Calculated properties

r²SCAN gives AlZnCu₂ (No. 123) a R at λ = 450 nm of 64 %, a R at λ = 550 nm of 61 %, a R at λ = 633 nm of 56 % and a R at λ = 650 nm of 55 %.

r²SCAN predicts that YSc2GaO (P4/mmm) has a R at λ = 450 nm of 54 %, a R at λ = 550 nm of 54 %, a R at λ = 633 nm of 59 % and a R at λ = 650 nm of 59 %.

r²SCAN predicts that Mo₈W₃Ta (No. 65) has a R at λ = 450 nm of 59 %, a R at λ = 550 nm of 57 %, a R at λ = 633 nm of 60 % and a R at λ = 650 nm of 60 %.

r²SCAN gives ScHfRh (P4/nmm) a R at λ = 450 nm of 46 %, a R at λ = 550 nm of 53 %, a R at λ = 633 nm of 52 % and a R at λ = 650 nm of 52 %.

r²SCAN gives Ni₂LaSbP (No. 129) a R at λ = 450 nm of 44 %, a R at λ = 550 nm of 47 %, a R at λ = 633 nm of 49 % and a R at λ = 650 nm of 49 %.

r²SCAN gives Zn₈Cu₃Zr₃ (No. 71) a R at λ = 450 nm of 47 %, a R at λ = 550 nm of 50 %, a R at λ = 633 nm of 54 % and a R at λ = 650 nm of 55 %.

r²SCAN predicts that RuCoCe₂ (No. 59) has a R at λ = 450 nm of 46 %, a R at λ = 550 nm of 50 %, a R at λ = 633 nm of 59 % and a R at λ = 650 nm of 60 %.

r²SCAN gives Sr8In (I4/mmm) a R at λ = 450 nm of 53 %, a R at λ = 550 nm of 60 %, a R at λ = 633 nm of 64 % and a R at λ = 650 nm of 63 %.

r²SCAN predicts that AgZnAl6 (Amm2) has a R at λ = 450 nm of 84 %, a R at λ = 550 nm of 81 %, a R at λ = 633 nm of 83 % and a R at λ = 650 nm of 83 %.

r²SCAN+rVV10 predicts that Mn₂EuSb₂ (No. 164) has a R at λ = 450 nm of 40 %, a R at λ = 550 nm of 37 %, a R at λ = 633 nm of 37 % and a R at λ = 650 nm of 37 %.

r²SCAN gives ZnCuS₂ (No. 115) a R at λ = 450 nm of 6 %, a R at λ = 550 nm of 8 %, a R at λ = 633 nm of 21 % and a R at λ = 650 nm of 30 %.

r²SCAN+rVV10 gives La5PS4 (I4/mmm) a R at λ = 450 nm of 21 %, a R at λ = 550 nm of 14 %, a R at λ = 633 nm of 24 % and a R at λ = 650 nm of 29 %.

r²SCAN gives GaPt₆La₂B (No. 107) a R at λ = 450 nm of 53 %, a R at λ = 550 nm of 54 %, a R at λ = 633 nm of 60 % and a R at λ = 650 nm of 63 %.

r²SCAN+rVV10 predicts that Sn₄Sb₂AsSe (No. 42) has a R at λ = 450 nm of 71 %, a R at λ = 550 nm of 69 %, a R at λ = 633 nm of 66 % and a R at λ = 650 nm of 66 %.

r²SCAN gives fluorite-type LuH2 (Fm-3m) a R at λ = 450 nm of 29 %, a R at λ = 550 nm of 15 %, a R at λ = 633 nm of 2 % and a R at λ = 650 nm of 1 %.

r²SCAN gives In₂Ni₄N (No. 139) a R at λ = 450 nm of 45 %, a R at λ = 550 nm of 41 %, a R at λ = 633 nm of 49 % and a R at λ = 650 nm of 51 %.

r²SCAN gives Ru₃Mo (No. 187) a R at λ = 450 nm of 70 %, a R at λ = 550 nm of 70 %, a R at λ = 633 nm of 67 % and a R at λ = 650 nm of 69 %.

r²SCAN predicts that Zr₂AsPS₂ (No. 44) has a R at λ = 450 nm of 43 %, a R at λ = 550 nm of 44 %, a R at λ = 633 nm of 40 % and a R at λ = 650 nm of 39 %.

r²SCAN gives OsSc₃O (No. 63) a R at λ = 450 nm of 49 %, a R at λ = 550 nm of 45 %, a R at λ = 633 nm of 45 % and a R at λ = 650 nm of 46 %.

r²SCAN+rVV10 gives Pd3TiSe4 (P-43m) a R at λ = 450 nm of 27 %, a R at λ = 550 nm of 15 %, a R at λ = 633 nm of 58 % and a R at λ = 650 nm of 59 %.

r²SCAN gives PbAgLa (No. 186) a R at λ = 450 nm of 56 %, a R at λ = 550 nm of 53 %, a R at λ = 633 nm of 57 % and a R at λ = 650 nm of 57 %.

r²SCAN predicts that ZnAu₄Pd₅ (No. 123) has a R at λ = 450 nm of 52 %, a R at λ = 550 nm of 57 %, a R at λ = 633 nm of 62 % and a R at λ = 650 nm of 62 %.

r²SCAN predicts that Ga₃Pt₄MgCa₂ (No. 115) has a R at λ = 450 nm of 53 %, a R at λ = 550 nm of 64 %, a R at λ = 633 nm of 65 % and a R at λ = 650 nm of 66 %.

r²SCAN+rVV10 predicts that CsCl-type CeTe has a R at λ = 450 nm of 32 %, a R at λ = 550 nm of 29 %, a R at λ = 633 nm of 25 % and a R at λ = 650 nm of 24 %.